Simulation summary

formula, space group, case, theory, remark, result
polar Pca2₁ HfO2 containing Y on 6.25% of cation sites together with compensating O-site vacancies on 1.56% of O sites, -, "(001) epitaxial film, +1% biaxial strain, alloy modeled by one Hf30Y2O63 SQS, polarization reversal of 32 formula units along the lowest path found without constraints", r²SCAN+rVV10, not checked against measurements; the path passes a structure below both polar states, switching barrier 23.7 meV per formula unit
pristine C54 TiSi2(001), -, "surface Ti atom (bonded to H and 8 Si, and to Si of the adsorbate; level with the adsorbate-free surface's top heavy atom; one of 2 alike) beside reacted SiH3Cl (split into SiH3 (on Si and Ti) and Cl (on Ti)), surface coverage 0.64 nm⁻²", r²SCAN+rVV10, "the thin slab distorts; the surface is metastable, as it has a lower form; other products may be lower", bond length Ti-H 1.85 Å; shortest bond length Ti-Si 2.54 Å; longest bond length Ti-Si 2.96 Å; bond length Ti-Si (to the adsorbate) 2.88 Å
ordered Mg0.75Cd0.25Te, "P-43m, no. 215", "Ag_{Mg} center, atomically ordered alloy", r²SCAN+rVV10, -, Bader charge of the Ag atom (defect charge -1) 0.15 e
zircon-type ZrSiO4, -, P_{O} center, r²SCAN with HSE06 band edges, this method missed its lab check, highest stable charge 7 e; lowest stable charge -1 e
"cerium-doped ZrO2 in the polar Pca2_1 phase, Ce on 12.5% of cation sites", -, "biaxially strained (-2%) (001) film, single Zr28Ce4O64 SQS, coherent polarization reversal, O-crossing path through Pbcm (cation planes traversed)", HSE06 on r²SCAN+rVV10 geometries, -, computed band gap (at the transition state) 3.92 eV
ferroelectric Pca2_1 HfO2(001) film sandwiched between Rh(110) electrodes under short-circuit conditions, -, "8 cation planes thick, fcc Rh strained to fit the film, abrupt single-domain model, polarization counted from cubic fluorite, polarized from bottom to top, with one O moved from the film's outermost layer into the electrode at the top interface, one per 79 Å², neutral cell, planes counted from the interface that the polarization points away from", r²SCAN+rVV10, not checked against measurements, defect-induced band shift relative to the Fermi level in cation plane 1 -0.06 eV; defect-induced band shift relative to the Fermi level in cation plane 2 -0.10 eV; defect-induced band shift relative to the Fermi level in cation plane 3 -0.14 eV; defect-induced band shift relative to the Fermi level in cation plane 4 -0.18 eV; defect-induced band shift relative to the Fermi level in cation plane 5 -0.22 eV; defect-induced band shift relative to the Fermi level in cation plane 6 -0.25 eV
clean Ta(110) surface, -, "Cl atom (in BCl2; bonded to B) of the adsorbed product of the step BCl3 → BCl2* + Cl*, surface coverage 0.81 nm⁻²", r²SCAN+rVV10, the product may have lower forms, bond length Cl-B 1.78 Å; height above the adsorbate-free surface's top heavy atom 3.4 Å
monoclinic hafnium oxide, -, "Cu_{i}-Al_{Hf} pair, ground-state structure at each charge state q", r²SCAN, the supercell may bias an open shell's anisotropy; not checked against measurements, "slope of the formation energy with tensile biaxial strain in the (001) plane (charge +1, Fermi level at the valence band top) 73 meV/%; slope of the formation energy with tensile strain under uniaxial stress along [100] (charge +1, Fermi level at the valence band top) 14 meV/%"
ordered Ga0.875Al0.125As, "F-43m, no. 216", "Li_{Al} center, chemically ordered alloy, elemental reservoirs (Δμi = 0 for all species)", rev-vdW-DF2 with HSE06 band edges, not checked against measurements, formation energy with Fermi level in mid gap 0.92 eV; most stable charge with Fermi level in mid gap -2 e
amorphous WO3, -, "reaction W-O + HCl → W-Cl + H-O of one molecule with one W-O bond, at one 1.81 Å bond picked as typical, with the attacked W bonded to 4 O, and the leaving O to 2 W at an angle of 124° to the bond, with the molecule beside it, before it reacts", r²SCAN+rVV10, "a learned potential made the glass; its cells are open ones, with large voids", distance from the attacked W to the leaving O 1.81 Å; distance from the attacked W to the molecule's Cl 4.24 Å; distance from the molecule's Cl to the transferred H 1.30 Å; distance from the leaving O to the transferred H 3.18 Å
InAl7N8, Cm, "interstitial K, an ordered alloy", DD-RSH-CAM, this charge state isn't settled, "distance from the K atom to its nearest neighbour, N (charge +1) 2.19 Å; distance from the K atom to its nearest neighbour, N (charge -1) 2.26 Å"
pristine (110) surface of rutile TiO2, -, "ordered monolayer of the carboxylic acid C7H6O2 (R-COOH → RCOO* + H*, R = phenyl, H* on a surface anion), surface density 2.61 molecules per nm², 1 in each cell", rev-vdW-DF2, this kind of calculation missed its lab check; sensitive to the slab's thickness; such changes were mostly too negative, "change in work function on coating (the step in the vacuum level, with no band bending) -1.82 eV"